Calculated properties

We ran HSE06 on SrCaMgP2 (Cmc21) and found that its calculated smallest direct band-gap energy E_g,dir is 2.04 eV and its calculated electronic band gap E_g with SOC included is 1.76 eV.
We ran r2SCAN on Zr2AuGe2 (P4/mbm) and found that its interband part of Im ε(ω) at a photon energy of 0.5 eV is 35, its interband part of Im ε(ω) at a photon energy of 0.75 eV is 28, its interband part of Im ε(ω) at a photon energy of 1 eV is 23, its interband part of Im ε(ω) at a photon energy of 1.25 eV is 21, its interband part of Im ε(ω) at a photon energy of 1.5 eV is 21 and its interband part of Im ε(ω) at a photon energy of 2 eV is 20.
We ran r2SCAN on Cu2Ru3O8 (C2/m) and found that its stiffness coefficient c46 is -1.6 GPa.
When K2TlNp2O7 (P-1) is calculated with r2SCAN+U, the calculated band gap is 1.65 eV.
We ran r2SCAN on NbVSi2As2 (P4mm) and found that its Nb 4d orbital occupancy per atom is 4.5, its mean energy of the filled niobium 4d states measured from the Fermi level is -3.06 eV, its V 3d orbital occupancy per atom is 4.1, its mean energy of the filled vanadium 3d states measured from the Fermi level is -2.24 eV, its Si 3p orbital occupancy per atom is 2.8 and its As 4s orbital occupancy per atom is 1.6.
When Y2InSn2 (P4/mbm) is calculated with r2SCAN, the R at λ = 450 nm is 58 %, the R at λ = 550 nm is 51 %, the R at λ = 633 nm is 52 % and the R at λ = 650 nm is 54 %.
We ran r2SCAN on TiTa2Nb (F-43m) and found that its R at λ = 450 nm is 47 %, its R at λ = 550 nm is 44 %, its R at λ = 633 nm is 49 % and its R at λ = 650 nm is 52 %.
We ran r2SCAN on CoNi2Pt (Pmm2) and found that its optical dielectric constant (real part, 633 nm) is -13 and its ε_2 at 633 nm is 27.
When RhNpO4 (I41md) is calculated with r2SCAN+U, the local magnetic moment on Np is 1.88 μB.
We ran r2SCAN on the 99Ru Mössbauer spectrum of NaRuO2 (C2/m) and found that its δ_IS (Ru, rel. to Ru metal) is -0.61 mm/s, its eQV_zz(Ru) is 0.68 mm/s, its electric field gradient V_zz at Ru is 8.73 ×10²¹ V/m² and its η_Q(Ru) is 0.56.
When NbPt8 (I4/mmm) is calculated with r2SCAN, the shear modulus of elasticity is 88.3 GPa, the Young modulus is 239 GPa, the Poisson coefficient is 0.35, the mass density is 19.8 g/cc, the bulk modulus B is 270 GPa and the universal elastic anisotropy (A_U) is 0.32.
We ran r2SCAN on PbAu2S4 (I41/a) and found that its cell volume per atom is 22.4 Å³ per atom.
When SrCa2Fe6As6 (C2/m) is calculated with r2SCAN, the maximum local spin magnetic moment μ_spin within a sphere is 2.82 μB and the altermagnetic stabilisation energy, min E_other − min E_AM is -72 meV per magnetic atom.
We ran r2SCAN on Zr5NiSb9 (P4/n) and found that its mean Zr Bader volume is 15.6 Å^3, its mean Ni Bader volume is 15.7 Å^3 and its mean Sb Bader volume is 28.1 Å^3.
When Hf4Cr4Si7 (I4/mmm) is calculated with r2SCAN, the unsigned on-site spin magnetic moment (Cr, w/ SOC) is 1.83 μB.
When Zr2Co3Si4 (Cmce) is calculated with r2SCAN, the average interband dielectric loss factor ε″ over the 800–2500 nm band is 33.
When TlSrFe2Cl8 (C2/m) is calculated with r2SCAN+U+rVV10, the mean Tl Bader volume is 33.0 Å^3, the mean Sr Bader volume is 19.4 Å^3, the mean Fe Bader volume is 12.1 Å^3 and the mean Cl Bader volume is 32.9 Å^3.
We ran r2SCAN on monazite-type PbSeO4 and found that its average Bader charge of Pb is 1.58 e, its average Bader charge of Se is 2.95 e and its average Bader charge of O is -1.13 e.
When C20H20N6O8Zn (P-1) is calculated with r2SCAN+rVV10, the pressure coefficient of the band gap dE_g/dP is -73.9 meV/GPa, the calculated ∂E_g/∂(ln V) is 1.49 eV and the bulk modulus B is 20.1 GPa.
We ran r2SCAN on BaGaF6 (R-3m) and found that its bare Drude plasma energy is 0.81 eV, its minimum Drude plasma frequency over polarization directions is 0.33 eV, its energy of the lowest plasmon mode is 1.65 eV, its photon-energy span of the clear window above the plasmon is 7.70 eV, its opaque-surface solar absorptance α_sol is 81 % and its daylight transmission at 10 nm thickness is 99 %.
We ran r2SCAN+rVV10 on Tl2LaNpS4 (P2/m) and found that its conduction-band density-of-states effective mass is 4.5 mₑ, its effective DOS N_c (T = 300 K) is 2.4e+20 cm⁻³, its energy separation to the next conduction band of the same spin is 0.01 eV, its valence-band hole effective mass is 1.4 mₑ, its hole density-of-states effective mass is 2.0 mₑ and its effective valence band density of states (300 K) is 6.8e+19 cm⁻³.
When Pa2OBr8 (Immm) is calculated with r2SCAN+rVV10, the Pa 6d orbital occupancy per atom is 1.9, the centre of gravity of the occupied Pa 6d states with respect to the top of the valence band is -2.49 eV, the Pa 5f orbital occupancy per atom is 1.6, the centre of gravity of the occupied Pa 5f states with respect to the top of the valence band is -1.28 eV, the O 2p orbital occupancy per atom is 4.4 and the centre of gravity of the occupied O 2p states with respect to the top of the valence band is -3.66 eV.
We ran r2SCAN on Y3Ag2Si4 (C2/m) and found that its interband part of Im ε(ω) at a photon energy of 3 eV is 12 and its interband part of Im ε(ω) at a photon energy of 5 eV is 9.3.
When Li2SrP2O7 (R32) is calculated with r2SCAN, the ab-plane effective electron mass is 0.61 mₑ and the electron m* (∥ c) is 0.62 mₑ.